{"compound": "amorphous SiO2 with 4.1 OH per nm²", "system": "reaction O-H* + RuCpEt(CO)2 → O-RuEt(CO)2* + CpH (RuCpEt(CO)2 = dicarbonyl(cyclopentadienyl)(ethyl)ruthenium) at a full inhibitor layer of (dimethylamino)trimethylsilane (bound by SiMe3(NMe2) + H* → SiC3H9* + C2H7N; 2.8 per nm²), 1.45 nm² cell", "method": "ωB97M-V//r²SCAN+rVV10", "remark": "not checked against measurements; one patch of a glass that a learned potential made; the separated products may be too high; the slab has a lower form", "reaction energy from the separated reactants to the separated products [eV]": 2.69}
{"compound": "amorphous InGaZnO_x (In/Ga/Zn molar ratio 2/1/2)", "system": "In atom (neighbours O at 2.09, 2.11, 2.15, 2.17 and 2.18 Å; nearest metal Zn at 2.99 Å), quenched sample no. 3, free of defects", "method": "LAK ΔSCF on r²SCAN geometries", "remark": "not checked against measurements; a learned potential made the glass", "In 3d XPS binding energy shift vs. the mean over In atoms in the defect-free film [eV]": 0.06}
{"compound": "HF₂⁻-mediated Si–O bond scission in the SiO₂ model cluster Si(OH)₃-OSiH₃ in water", "system": "extra explicit waters: 2, etchant: 1 M, mechanism: associative, path: alternative to the lowest found", "method": "r²SCAN-D4/SMD//B3LYP-D4", "remark": "this method missed its lab check", "Gibbs free energy barrier at 25 °C (largest rise from the reactants or any preceding minimum) [kJ mol⁻¹]": 46.7}
{"compound": "underdense amorphous InGaZnO₄ of density 5.53 g/cm³", "system": "Ga atom (bonded to 4 O at 1.82 to 1.88 Å) (the lower in coupling of 2 such), quenched sample no. 1, free of defects", "method": "LAK on r²SCAN geometries", "remark": "such values missed their lab check; a learned potential made the glass; the sign means little, as η is near 1", "⁷¹Ga quadrupolar coupling constant C_Q [MHz]": 12.5}
{"compound": "ytterbium-doped HfO₂ in the polar Pca2_1 phase, Yb on 12.5% of cation sites with compensating V_O on 3.12% of O sites", "system": "zero external stress, single Hf₂₈Yb₄O₆₂ SQS cell, concerted ferroelectric switching via tetragonal geometry", "method": "r2SCAN", "remark": "the same calculation in r2SCAN+rVV10 missed its lab check; real films switch at far lower fields", "ideal coercive field from the steepest point of the switching energy profile, forward [MV/cm]": 10.2, "intrinsic coercive field for backward switching, from the steepest slope of the energy path [MV/cm]": 3.7}
{"compound": "CoGa3", "space_group": "P42/mnm", "system": "r2SCAN structure", "method": "PBEsol + Boltzmann transport with a constant mean free path", "remark": "the same calculation in r2SCAN missed its lab check; the mean Hall coefficient's sign depends on the scattering that is assumed", "low-field ordinary Hall constant at 295 K for a field applied along the a direction (positive if hole-like) [×10⁻¹⁰ m³/C]": 7.52, "normal Hall coefficient at 295 K in a weak magnetic field parallel to c (negative for n-type conduction) [×10⁻¹⁰ m³/C]": -14.0, "orientationally averaged weak-field ordinary Hall coefficient at 295 K [×10⁻¹⁰ m³/C]": 0.333}
{"compound": "the reaction (Cp)* + O* → cyclo[CCHCHCHCH]* + OH* on Mo(111)", "method": "rev-vdW-DF2", "remark": "not checked against measurements", "reaction energy at infinite separation of the adsorbed species [eV]": 0.58}
{"compound": "H-covered 4H-SiC(0001) with bilayer steps, apart from the reacting sites", "system": "reaction SiH4(g) → SiH3* + H* (dissociative adsorption; SiH3 goes to the C atom and H to the Si atom) at an atom of a step's edge and the lower terrace's nearest (bare C and bare Si), 2.62 nm² supercell", "method": "transition-state theory on r²SCAN+rVV10", "remark": "this method missed its lab check on barriers", "log10 r (r in s⁻¹ per free site), from the gas phase at 1 Torr and 1100 °C": 3.8, "log10 r (r in s⁻¹ per free site), from the gas phase at 1 Torr and 1350 °C": 3.9, "log10 r (r in s⁻¹ per free site), from the gas phase at 1 Torr and 1600 °C": 4.0}
{"compound": "the aqueous cleavage of the Ge-O bond of Ge(OH)2F-OSiH3 (a cluster model of SiGe's oxide) by HF with H3O⁺", "system": "3 further explicit waters, etchant at 1 mol/L, its parts already together, associative path", "method": "ωB97M-V/SMD//B3LYP-D4", "remark": "this method missed its lab check", "gas-phase electronic term ΔE‡_gas of the Gibbs energy of activation at 25 °C [kJ mol⁻¹]": 76.4, "contribution of implicit solvation to the free energy of activation at 25 °C [kJ mol⁻¹]": -30.6, "zero-point energy contribution to the Gibbs free energy of activation at 25 °C [kJ mol⁻¹]": -3.4, "thermal enthalpy component of the free energy barrier at 25 °C [kJ mol⁻¹]": -0.2, "entropic contribution (−TΔS‡) to the Gibbs free energy of activation at 25 °C [kJ mol⁻¹]": -2.1}
{"compound": "sapphire (Al₂O₃)", "system": "Al vacancy paired with a Si-for-Al substitution (VAl–SiAl), charge -1, spin 1/2, about C1 symmetry, nucleus: Al with 6 O at 1.91 to 1.93 Å, part of the defect, 3.75 Å from the atom with the most spin", "method": "DD-PBE0 on HSE06 geometries", "²⁷Al quadrupolar coupling constant [MHz]": 3.70, "Voronoi spin population of the atom [electrons]": 0.000}
{"compound": "baddeleyite (ZrO₂)", "system": "interstitial H paired with interstitial F (Hᵢ–Fᵢ), charge +1, spin 1/2, about C1 symmetry, nucleus: Zr with 7 O at 2.06 to 2.33 Å and 1 F at 2.25 Å, 2.23 Å from the atom with the most spin", "method": "HSE06", "remark": "the isotropic part is numerically unsure by about 3 MHz; the isotropic part lacks core polarization", "⁹¹Zr principal hyperfine coupling constant of smallest magnitude [MHz]": 1.27, "intermediate-magnitude principal value of the ⁹¹Zr hyperfine tensor [MHz]": 4.94, "A(⁹¹Zr) principal value (largest in magnitude) [MHz]": 5.55}
{"compound": "gaseous MoCl3(NEtMe)", "system": "name: trichloro(ethylmethylamido)molybdenum", "method": "ωB97X-D3(BJ)", "shortest center-to-ligand Mo-Cl distance [Å]": 2.265, "maximum Mo–Cl distance (central atom to ligand) [Å]": 2.276, "molybdenum–nitrogen distance [Å]": 1.868, "narrowest Cl–Mo–Cl angle [deg]": 99, "largest Cl–Mo–Cl bond angle [deg]": 124, "smallest Cl–Mo–N valence angle [deg]": 102}
{"compound": "am-Ga₂O₃", "system": "Ga atom (bonded to 5 O; to 6 O without the defect; 2.29 Å from the defect) at an O vacancy (charge 0; the missing O was bonded to 4 Ga; nearest metals Ga at 1.5 Å, Ga at 1.8 Å, Ga at 2.3 Å, Ga at 2.3 Å and Ga at 3.4 Å)", "method": "LAK on r²SCAN geometries", "remark": "such values missed their lab check; a learned potential made the glass", "⁷¹Ga quadrupolar coupling constant C_Q [MHz]": -16.5}
{"compound": "thermal ALD of rhodium on the (111) surface of rhodium by sequential exposure to [Rh(η5-C5H4Et)(η4-1,3-cyclohexadiene)] and N₂O", "system": "doses: 10 Pa for 2 s then 100 Pa for 10 s, with 5 s purges, chd: 1,3-cyclohexadiene", "method": "a mean-field microkinetic model on optB88-vdW//rev-vdW-DF2 (worse than guessing on published processes)", "remark": "this model missed its lab check; the model has no sink for the precursor's carbon, so any that stays limits growth; no sign that the precursor is stable", "maximum ALD window temperature in a 50–400 °C scan [°C]": 400}
{"compound": "a single Cu adatom on two layers of pseudomorphic Ti on Ta(110)", "method": "RPBE", "remark": "not checked against measurements; the added element's arrangement is assumed", "adatom migration barrier for hopping in the most favourable direction [eV]": 0.192}
{"compound": "cubic Dy₂O₃", "system": "interstitial F (Fᵢ)", "method": "r2SCAN", "remark": "a lower state may be missing", "number of unpaired electrons per defect of charge 0": 1, "number of unpaired electrons per defect of charge -1": 0.0}